Calculated properties

r²SCAN run on Ti7NbC8 (space group Fm-3m) finished: crystal density = 5.29 g/cm3, signed distance to the hull of all other phases (positive above) = -1 meV/atom, crystal binding energy relative to isolated atoms = 7.22 eV/atom, density of states at the Fermi level = 0.17 per eV per atom
revTPSS run on tetragonal Ti3Cu2 (space group I4/mmm, No. 139) finished: crystal density = 6.21 g/cm3, density of states at the Fermi level = 1.13 per eV per atom
r2SCAN+rVV10 run on monoclinic MgBeSi2P4 (space group C2, No. 5) finished: crystal density = 2.38 g/cm3, signed distance to the hull of all other phases (positive above) = 32 meV/atom, crystal binding energy relative to isolated atoms = 4.14 eV/atom
r2SCAN+rVV10 run on hexagonal Fe3GeTe2 (space group P6_3/mmc, No. 194) finished: crystal density = 7.04 g/cm3, signed distance to the hull of all other phases (positive above) = 20 meV/atom, crystal binding energy relative to isolated atoms = 4.04 eV/atom, density of states at the Fermi level = 0.38 per eV per atom; vs experiment: density 7.3 g/cm³ (hexagonal, calculated from X-ray cell)
r²SCAN run on hexagonal Ni3Ga (space group P6_3/mmc, No. 194) finished: crystal density = 9.20 g/cm3, signed distance to the hull of all other phases (positive above) = 14 meV/atom, crystal binding energy relative to isolated atoms = 4.46 eV/atom, density of states at the Fermi level = 0.69 per eV per atom
r²SCAN run on WN (space group Fm-3m) finished: crystal density = 16.16 g/cm3, crystal binding energy relative to isolated atoms = 6.07 eV/atom, density of states at the Fermi level = 0.646 per eV per atom; vs experiment: WN (hexagonal, P-6m2): density 15940 kg/m³
r2SCAN+rVV10 run on AgHg2InSe4 (space group Cm) finished: crystal density = 6.92 g/cm3, signed distance to the hull of all other phases (positive above) = 29 meV/atom, crystal binding energy relative to isolated atoms = 2.59 eV/atom
r2SCAN+U run on BaNiO2 (space group Cmcm) finished: crystal density = 6.03 g/cm3, signed distance to the hull of all other phases (positive above) = 22 meV/atom
r2SCAN+U run on monoclinic BeNi7Al16O32 (space group Cm, No. 8) finished: crystal density = 4.35 g/cm3, signed distance to the hull of all other phases (positive above) = 62 meV/atom
r²SCAN run on L12 Cu3Au (space group Pm-3m, No. 221) finished: crystal density = 12.30 g/cm3, signed distance to the hull of all other phases (positive above) = -10 meV/atom, density of states at the Fermi level = 0.26 per eV per atom
r²SCAN run on luzonite Ga3AlAs4 finished: crystal density = 4.88 g/cm3, signed distance to the hull of all other phases (positive above) = 3 meV/atom, crystal binding energy relative to isolated atoms = 3.44 eV/atom
r2SCAN+U run on Ca2NiCoSi4O12 (space group C2) finished: crystal density = 3.78 g/cm3, signed distance to the hull of all other phases (positive above) = 0 meV/atom